First-principles data

## cubic C (Fd$\bar{3}$m), tellurium substitutional (TeC), charge state +2, free-carrier scattering neglected, defect concentration 1 × 10²⁰ cm⁻³
r2SCAN + T-matrix and Boltzmann transport results
remark: this method missed its lab check on dopants that give free carriers
average phonon-defect scattering rate at 4 THz due to the mass difference only: 7.7 ns⁻¹
average phonon-defect scattering rate at 6 THz due to the mass difference only: 170 ns⁻¹
average phonon-defect scattering rate at 8 THz due to the mass difference only: 810 ns⁻¹
average phonon-defect scattering rate at 12 THz due to the mass difference only: 98 ns⁻¹
average phonon-defect scattering rate at 16 THz due to the mass difference only: 59 ns⁻¹
average phonon-defect scattering rate at 24 THz due to the mass difference only: 76 ns⁻¹

## cubic BAs (F$\bar{4}$3m), boron-site molybdenum (MoB), q = +1, S = 2/2, without phonon–carrier scattering, n$_{def}$ = 1×10²⁰ cm⁻³
HSE06 (partly with r2SCAN force constants) + T-matrix and Boltzmann transport results
remark: the same calculation in r2SCAN missed its lab check on dopants that give free carriers; leaves out scattering by the defect's spin or reorientation; from a small supercell, whose images affect the defect strongly
average phonon-defect scattering rate at 1.5 THz due to the mass difference only: 0.33 ns⁻¹
average phonon-defect scattering rate at 2 THz due to the mass difference only: 1.3 ns⁻¹
average phonon-defect scattering rate at 3 THz due to the mass difference only: 14 ns⁻¹
average phonon-defect scattering rate at 4 THz due to the mass difference only: 93 ns⁻¹
average phonon-defect scattering rate at 6 THz due to the mass difference only: 32 ns⁻¹
average phonon-defect scattering rate at 8 THz due to the mass difference only: 30 ns⁻¹

## cubic BN, boron-site arsenic (AsB), charge state +1, 1 unpaired electron, free-carrier scattering neglected, defect concentration 1 × 10²⁰ cm⁻³
HSE06 (partly with r2SCAN force constants) + T-matrix and Boltzmann transport results
remark: the same calculation in r2SCAN missed its lab check on dopants that give free carriers; leaves out scattering by the defect's spin or reorientation; from a small supercell, whose images affect the defect strongly
average phonon-defect scattering rate at 3 THz due to the mass difference only: 0.71 ns⁻¹
average phonon-defect scattering rate at 4 THz due to the mass difference only: 2.9 ns⁻¹
average phonon-defect scattering rate at 6 THz due to the mass difference only: 36 ns⁻¹
average phonon-defect scattering rate at 8 THz due to the mass difference only: 460 ns⁻¹
average phonon-defect scattering rate at 12 THz due to the mass difference only: 110 ns⁻¹
average phonon-defect scattering rate at 16 THz due to the mass difference only: 65 ns⁻¹

## rocksalt MgO, magnesium-site germanium (GeMg), neutral charge state, defect density 1×10²⁰ cm⁻³
PBEsol (partly with r2SCAN force constants) + T-matrix and Boltzmann transport results
remark: the same calculation in r2SCAN missed its lab check
average phonon-defect scattering rate at 2 THz due to the mass difference only: 0.51 ns⁻¹
average phonon-defect scattering rate at 3 THz due to the mass difference only: 4.0 ns⁻¹
average phonon-defect scattering rate at 4 THz due to the mass difference only: 28 ns⁻¹
average phonon-defect scattering rate at 6 THz due to the mass difference only: 150 ns⁻¹
average phonon-defect scattering rate at 8 THz due to the mass difference only: 31 ns⁻¹
average phonon-defect scattering rate at 12 THz due to the mass difference only: 18 ns⁻¹